Simulation summary

| formula | space group | case | theory | remark | result |
|---|---|---|---|---|---|
| O diffusion along the coincidence interface of Mo(110) with N-terminated wurtzite AlN(000-1) | - | matched at 6:5 surface cells, rotated by 19.5°, AlN strained by 1.4% and -0.6% | PBEsol | the same calculation in r2SCAN missed its lab check; an idealized interface | segregation energy from the energetically most favorable site in bulk molybdenum (negative if exothermic) -2.29 eV |
| o-HfO₂ | Pca2₁, No. 29 | titanium replacing hafnium next to scandium replacing hafnium, charge 0, spin 1/2, about C1 symmetry, nucleus: Hf with 7 O at 2.03 to 2.26 Å, 4.65 Å from the atom with the most spin | DD-PBE0 on HSE06 geometries | hardly checked against measurements for such a metal; a lower, rearranged state exists; the electron may be partly the host's own; the isotropic part lacks core polarization | isotropic hyperfine coupling constant of ¹⁷⁷Hf 3.10 MHz; ¹⁷⁷Hf anisotropic hyperfine parameter b (A∥ = a + 2b) 0.93 MHz |
| Si₀.₅Ge₀.₅(100)(2×1) with two F per dimer (one on each atom) | - | etch step F2(g) → F (on a further Ge) + F (on the site's neighbour Si and a further Ge), with the surface's Si-Ge parted (the first reaction of F2 near the Si-Si back bond of (*Si)2SiF2; once the site has reacted with 1 F2), near the site: one Si that starts bonded to Si at 2.33, Ge at 2.39, Ge at 2.39 and Ge at 2.40 Å, 1.22 nm² cell | transition-state theory on rev-vdW-DF2//r²SCAN+rVV10 | r2SCAN+rVV10 missed its lab check on barriers; another bond may react more easily; one random arrangement of the alloy | log10 of the reaction rate per free site in s⁻¹ from the gas phase at 1 Torr and 25 °C 4.2; log10 of the reaction rate per free site in s⁻¹ from the gas phase at 1 Torr and 250 °C 3.8; log10 of the reaction rate per free site in s⁻¹ from the gas phase at 1 Torr and 600 °C 3.7 |
| (101)-oriented α-cristobalite SiO₂ with a single-silanol surface concentration of 4.9 × 10¹⁴ cm⁻² | - | O atom (in C9H17N2O3Ti; bonded to O and C; accepting an H bond from O) of the adsorbed product of the step O-Ti(C5H5)(NMe2)2* + O3 → O-Ti(NMe2)2(C5H5O3)* (earlier: TiCp(NMe2)3 binds at O-H and loses NMe2 as HNMe2), coverage 0.61 per nm² | r²SCAN on r²SCAN+rVV10 geometries | the product may have lower forms; less sure, as electrons probably drifted into a level that the hole pulls down | final-state Bader charge of O, including the core-hole charge -0.32 e; adsorbate's uptake of Bader electrons in response to core ionisation (overstates the charge transfer) 0.09 |
| MeCp overlayer on Rh(100) | - | 1.82 nm² cell | RPBE//rev-vdW-DF2 | not checked against measurements; a forced packing, past saturation | mean formation energy per adsorbate at 3.3 per nm², against CH₄(g) and H₂(g) 7.07 eV |
| TiAlN₂ | I4₁/amd, No. 141 | carbon trapped by the titanium vacancy, C next to 1 N, one Al atom moved from its own site to a site of Ti, host N displaced off the lattice sites, including the vacancy's formation, C taken from CH4 with release of H2, removed Ti referred to the pure element | PBEsol on rescaled r²SCAN geometries | not checked against measurements; a site further from the vacancy may bind it more | solution energy without ZPE correction 9.04 eV; dissolution energy with r2SCAN zero-point correction 8.54 eV |
| cubic Y2O3 | Ia-3 | Fe on Y's site, charge -1, spin 2, on the Y site with 6 O at a mean 2.28 Å, about Ci symmetry, nucleus: Fe with 6 O at 2.22 to 2.31 Å, part of the defect and with the most spin | DD-PBE0 on HSE06 geometries | - | Voronoi atomic spin population ρ 3.773 electrons |
| antiferrodistortive SrTiO₃ | - | iridium replacing titanium, charge 0, spin 1/2, about C1 symmetry, nucleus: O with 1 Ti at 1.94 Å, 1 Ir at 1.97 Å and 2 Sr at 2.67 to 2.70 Å, 1.97 Å from the atom with the most spin, mean of 2 alike | PBEsol on HSE06 geometries | some of the distortion may be the host's own | ¹⁷O A_iso -1.35 MHz; ¹⁷O anisotropic hfi parameter (A∥ − a)/2 -11.3 MHz; nuclear quadrupole coupling constant of ¹⁷O -4.38 MHz; Voronoi atomic spin population ρ 0.080 electrons |
| gaseous Ru(OH)F4 | - | - | PW6B95-D3(BJ)//ωB97X-D3(BJ) | - | energy of the S = 1/2 state relative to the S = 3/2 state 18.8 kJ mol⁻¹ |
| atomic F on the N-terminated ε-TaN(10-11) surface | - | 1.2 F atoms/nm², most stable site | rev-vdW-DF2 | this method missed its lab check on pure metals | E_ads(F) with μ_F = E(HF, g) − ½ E(H₂, g), negative if exothermic -2.42 eV |
| isolated slab with 6 metal-atom layers built from bulk ferroelectric Pca21 Hf₀.₅Zr₀.₅O₂ in the (100) orientation | - | polar axis c, Hf and Zr in alternate planes, 1×2 cell, bare, doped with 1 Ba for Hf and 1 O vacancy per 51 Å² cell, dopants in the middle layers | r²SCAN+rVV10 | not checked against measurements | mean doping-induced bond-vector change in cation layer 1 from the face with the higher pre-doping vacuum level 0.15 angstrom; mean doping-induced bond-vector change in cation layer 2 from the face with the higher pre-doping vacuum level 0.30 angstrom; mean doping-induced bond-vector change in cation layer 3 from the face with the higher pre-doping vacuum level 0.45 angstrom; mean doping-induced bond-vector change in cation layer 4 from the face with the higher pre-doping vacuum level 0.12 angstrom; mean doping-induced bond-vector change in cation layer 5 from the face with the higher pre-doping vacuum level 0.04 angstrom; mean doping-induced bond-vector change in cation layer 6 from the face with the higher pre-doping vacuum level 0.02 angstrom |
| glassy GeSe₂ | - | reaction Se-Se + HCl → Se-Cl + H-Se of one molecule with one Se-Se bond, at one 2.35 Å bond picked as typical, with the attacked Se bonded to 1 Se and 1 Ge, and the leaving Se to 1 Se and 1 Ge at an angle of 96° to the bond | transition-state theory on r²SCAN+rVV10 | not checked against measurements; a learned potential made the glass; other bonds change too; the highest of 2 saddles; the attacked bond doesn't fully break; no tunnelling or back reaction | common logarithm of the preexponential factor A in s⁻¹ (T = 900 °C, zero-point contribution included) 13.1 |
| amorphous InGaZnO4 with 6.9 OH per nm² | - | reaction O-H* + Sn(tBu)(NMe2)3 → O-Sn(tBu)(NMe2)2* + HNMe2 (first ligand exchange), 1.16 nm² cell | HSE06-D3(BJ)//r²SCAN+rVV10 | r2SCAN+rVV10 missed its lab check on barriers; a barrierless path may exist; one patch of a glass that a learned potential made | transition-state energy above the adsorbed reactants 0.36 eV; barrier height measured from the separated reactants -1.41 eV; reverse energy barrier from the product state before desorption 0.82 eV; overall Ea (max. rise from any state to a later state, incl. desorption) 0.61 eV |
| Mg4/Ag(111) | - | unreacted with the surface | RPBE | the same calculation in r2SCAN+rVV10 missed its lab check | heaped or upright minus flat-lying energy difference 0.50 eV |
| W | Im-3m, No. 229 | substitutional Ar on the W site at the 1/2⟨111⟩ edge dislocation, Burgers vector 1/2⟨111⟩, line along ⟨112⟩, glide plane (110), one defect per 7.7 Å of line | PBEsol | - | nearest-neighbor distance of Ar at the dislocation core 2.60 angstrom; Loewdin partial charge of the argon atom at the dislocation core 0.37 e; distance r from the core center, most stable site 1.6 angstrom; Voronoi excess volume of its most favourable core site before segregation 16.7 % |
| ZrSSe on SnSe₂ with the S plane at the interface (S-Zr-Se upward), sliding from AbC AbC to AbC BcA stacking | - | sites lettered from the bottom, anions in capitals, strained to a common lattice | r²SCAN+rVV10 | not checked against measurements | Eb in AbC AbC stacking 16.30 meV Å⁻²; sliding barrier relative to AbC AbC stacking 20.85 meV per unit cell; sliding barrier per area out of AbC AbC stacking 1.691 meV Å⁻²; barrier to interlayer sliding from the AbC BcA stacking order 6.70 meV per unit cell; ideal interlayer shear strength for sliding from AbC AbC stacking 334 MPa |
| amorphous Ga-Zn-O with Ga:Zn = 5:1 | - | Ga atom (bonded to 4 O; 3.71 Å from the defect) at an O vacancy (charge 0; the missing O was bonded to 3 Ga and 1 Zn; nearest metals Ga at 1.6 Å, Ga at 1.8 Å, Ga at 2.1 Å, Zn at 2.7 Å and Ga at 3.5 Å) | LAK on r²SCAN geometries | such values missed their lab check; a learned potential made the glass | ⁷¹Ga C_Q -32.0 MHz |
| TaC | Fm-3m, No. 225 | in shear on (110) along [1-10], other stresses relaxed | r2SCAN | - | modulus of rigidity at low strain 335 GPa |
| amorphous indium gallium zinc oxide with an atomic ratio of In:Ga:Zn = 5:1:6 | - | O atom (bonded to 2 In, 1 Ga and 1 Zn; 2.31 Å from the defect) at interstitial H (charge -1; as a hydroxyl; nearest metals Zn at 2.4 Å, Zn at 2.4 Å, In at 2.6 Å, In at 2.7 Å and Ga at 3.1 Å) | r2SCAN | not checked against measurements; a learned potential made the glass; it may ionize in a larger cell; metals trap two of the electrons, and in HSE06 such forms are almost never as stable as charge +1; without the cell's charged background, about 0.2 eV higher per unit of positive charge; with the core hole its sign may differ | O 1s BE shift (initial state only) vs. mean O BE of the defect-free film 0.27 eV; initial-state O 1s core-level binding energy shift relative to the same atom in the defect-free structure -0.24 eV |
| (0001)-oriented α-Al₂O₃ with a bare surface | - | band of the Al-O stretch of O bonded to three Al and Hf (mixed with the motion of the slab's own bonds; antisymmetric Al-O stretch of O bonded to two Al and Hf; one mode per cell) at the reacting site before the step HfCl3* → HfCl2* + Cl* (earlier: HfCl4 dissociates at its bond to Cl), 1.4 nm² cell | r²SCAN+rVV10 | other bonds also changed, which the equation doesn't show | d_avg of the bonds involved in the stretching mode 1.848 angstrom; Cartesian interatomic force constant along the bond 7.5 eV/Å² |
| monoclinic ZrO₂ | - | titanium replacing zirconium next to nitrogen replacing oxygen, in its lowest form at each charge | r2SCAN | not checked against measurements | min eig(Pij), elastic dipole tensor, q = -1, EF − E_VBM = 0 (positive for expansion) -9.0 eV; median eigenvalue of Pij for q = -1 and EF = Ev (positive = lattice expansion) -3.3 eV; highest elastic dipole principal value for the defect with charge -1, Fermi level at the top of the valence band (expansion positive) -1.4 eV |
| amorphous In-Ga-O with In:Ga = 3:1 | - | In atom (bonded to 6 O; 2.72 Å from the defect) at an O vacancy (charge +2; the missing O was bonded to 3 In and 1 Ga; nearest metals In at 2.1 Å, Ga at 2.4 Å, In at 2.5 Å, In at 2.7 Å and Ga at 3.3 Å) | r2SCAN | not checked against measurements; a learned potential made the glass; without the cell's charged background, about 0.2 eV higher per unit of positive charge; with the core hole its sign may differ | In 1s BE shift (initial state only) vs. mean In BE of the defect-free film -0.10 eV; initial-state In 1s core-level binding energy shift relative to the same atom in the defect-free structure -0.08 eV |
| gaseous SeHCl | - | name: chlorohydridoselenium | binary-encounter-Bethe (BEB) theory on G0W0 levels//ωB97X-D3(BJ) | not checked against measurements | total electron-impact ionization cross section at 70 eV 8.23 Å²; total electron-impact ionization cross section at 100 eV 7.70 Å²; total electron-impact ionization cross section at 200 eV 5.75 Å²; total electron-impact ionization cross section at 500 eV 3.21 Å²; total electron-impact ionization cross section at 1000 eV 1.90 Å² |
| activated complex of the bimolecular gas-phase abstraction in which Ta(CH₃)₃Cl₂ and NH₂ react to form Ta(CH₂)(CH₃)₂Cl₂ and NH₃ | - | doublet path | ωB97X-D3(BJ) | - | modulus of the imaginary frequency ω‡ 1112 1/cm; length of the additional Ta-N bond between the two reactants 2.17 angstrom; Ta-N Mayer bond order (extra bond between the reactants) 0.70; sum of Hirshfeld charges on the atoms of the first reactant 0.06 e; summed atomic spin populations Σρ_spin of the reactant 1 fragment 0.86 |